According to AM05, a neutral Al-site vacancy (V_Al) (site 5 of 6) in Al₆PAs₃Sb₂ (space group No. 156) (48-atom supercell) (remark: doubtful) has a net spin moment of the cell of 0.333 μB and a largest spin moment on one atom of 0.026 μB. At the GGA-PBEsol level, a Si atom occupying a Sb lattice site (Si_Sb) (site 2 of 4) in a sheet of Sb₄Se₃Te₃ (1 in every 8 substituted) (remark: doubtful: the moment doesn't fit the electron count, so bands are partly filled on this k-mesh) shows a net spin moment of the cell of 0.778 μB and a largest spin moment on one atom of 0.108 μB. According to GGA-PBEsol, Mo substituting for In in InNbO4 (space group P2/c) (1 in 4) has a net spin moment of the cell of 3 μB and a largest spin moment on one atom of 1.625 μB. At the HSE level, a Co atom occupying a Cr lattice site (Co_Cr) in Ir₇Cr (space group No. 225) (1 in every 4 substituted) (remark: doubtful) shows a net spin moment of the cell of 9.184 μB. According to v2-sregTM, a neutral Pd-site vacancy (V_Pd) (site 4 of 5) in GaPd₁₄Mn (space group No. 123) (32-atom supercell) (remark: doubtful) has a net spin moment of the cell of 10.94 μB. At the LDA level, a neutral Ba-site vacancy (V_Ba) (site 1 of 2) in WBaN₃ (space group No. 1) (30-atom supercell) (remark: doubtful: the moment doesn't fit the electron count, so bands are partly filled on this k-mesh) shows a net spin moment of the cell of 0.963 μB and a largest spin moment on one atom of 0.331 μB. At the LDA level, a neutral Sc-site vacancy (V_Sc) (site 1 of 2) in Ag₃PdSc₃O₈ (space group No. 12) (30-atom supercell) (remark: doubtful: the moment doesn't fit the electron count, so bands are partly filled on this k-mesh) shows a net spin moment of the cell of 0.882 μB and a largest spin moment on one atom of 0.109 μB. According to GGA-PBEsol, Ag substituting for Al in ZnAl2O4 spinel (space group Fd-3m) (6.25% Ag) has a net spin moment of the cell of 2 μB and a largest spin moment on one atom of 0.730 μB.